r2SCAN+rVV10 run on CsSbSe2 (space group P-1) finished: bulk modulus = 18 GPa
HSE06 run on LuHfTaO6 (space group P212121) finished: energy of formation = -3.42 eV/atom
r²SCAN run on SrCe2O4 (space group I-42d) finished: density = 6.87 g/cm³, energy above competing phases = 71 meV/atom, cohesive energy = 6.40 eV/atom
r2SCAN+rVV10 run on Zn4S3Cl2 (space group Pmn21) finished: density = 3.79 g/cm³, cohesive energy = 3.12 eV/atom
r2SCAN+rVV10 run on BiSbS3 (space group P213) finished: net moment = 0.00 μB/atom
r²SCAN run on Mo16Co15Ga16 (space group I-43m) finished: density = 8.53 g/cm³, energy above competing phases = 155 meV/atom, cohesive energy = 4.41 eV/atom, states at Fermi level = 0.32 per eV per atom
HSE06 run on BeAl4B2O10 (space group P-1) finished: computed least direct gap = 8.04 eV
r²SCAN run on MgAl6SiAs8 (space group P-421m), (111) surface (remark: may be polar) finished: surface energy = 0.98 J/m2
r2SCAN+U run on SrFe3(PO4)3 (space group Imma) finished: energy of formation = -2.45 eV/atom
HSE06 run on La3AlO6 (space group Cmc21) finished: computed least direct gap = 5.85 eV, computed band gap with spin-orbit coupling = 5.79 eV
r²SCAN run on TiVSb4 (space group P4/mcc), (112) surface finished: surface energy = 0.66 J/m2
r²SCAN run on Ag3SbS4(230) (space group Pmn21) finished: surface energy = 0.24 J/m2
r2SCAN+rVV10 run on LiMgAs (space group F-43m), (110) surface finished: surface energy = 0.86 J/m2
G₀W₀@r2SCAN run on Ta2WMo2O14 (space group Pmn21) finished: computed band gap by G0W0 = 3.27 eV
r²SCAN run on Ta3Au2N2 (space group P63/mmc) finished: density = 16.72 g/cm³, energy above competing phases = 71 meV/atom, cohesive energy = 6.52 eV/atom, states at Fermi level = 0.16 per eV per atom
LDA run on Mo2RuB2 (space group P4/mbm) finished: volume = 10.7 Å³/atom
r²SCAN run on Sc2GeSe(10-12) (space group P63/mmc) finished: surface energy = 1.11 J/m2
r2SCAN+rVV10 run on Zr2N2Te (space group P-3m1) finished: density = 6.75 g/cm³, energy above competing phases = 6 meV/atom, cohesive energy = 6.51 eV/atom, states at Fermi level = 0.11 per eV per atom
HSE06 run on Ge2O3 (space group R-3) finished: energy of formation = -1.47 eV/atom
r²SCAN run on Hf16Ni31AgAl16 (space group I-43m) finished: volume = 13.9 Å³/atom
r²SCAN run on LiCa2CeSeS3 (space group Amm2) finished: shear modulus = 31 GPa, Young's modulus = 76 GPa
r2SCAN+rVV10 run on KHf2Zr2N5 (space group R-3m) finished: energy of formation = -1.80 eV/atom
r2SCAN+U run on LaBi11W4Te4O42 (space group P1) finished: mass that the first step gives off as O2 = 0.6 %
r2SCAN+rVV10 run on Rh2InP2 (space group I4/mmm), face: (0 0 1) finished: mean surface energy of the equilibrium shape = 0.66 J/m², share of the equilibrium shape on its main form of face = 52 %, flatness of the equilibrium shape = 3.09, elongation of the equilibrium shape = 1, sphericity of the equilibrium shape = 0.77, share of the equilibrium shape on {001} = 52 %